Crystal & System & Functional & Remark & Result \\
\hline
BHF adsorbed on Rh(100) & - & rev-vdW-DF2 & some starts fell apart, so it may be short-lived & q$_{ads}$ (Bader) 0.02 e; ΔWF on adsorption, 1.16 nm² per adsorbate 0.17 eV; highest harmonic vibrational frequency of the adsorbate 2332 cm⁻¹ \\
COOH adsorbed on Ir(111) with a precoverage of 3.9 CO nm⁻² & in-plane cell area 1.03 nm² & rev-vdW-DF2 & - & q$_{ads}$ (Bader) -0.24 e; adsorption-induced work function shift Δφ -0.04 eV; highest harmonic vibrational frequency of the adsorbate 3586 cm⁻¹ \\
CH3CH2OH adsorbed on Mo(110) precovered with 1.1 PhMe per nm² & 1.75 nm² cell & rev-vdW-DF2 & - & q$_{ads}$ (Bader) -0.08 e; adsorption-induced work function shift Δφ -0.31 eV; highest harmonic vibrational frequency of the adsorbate 3352 cm⁻¹ \\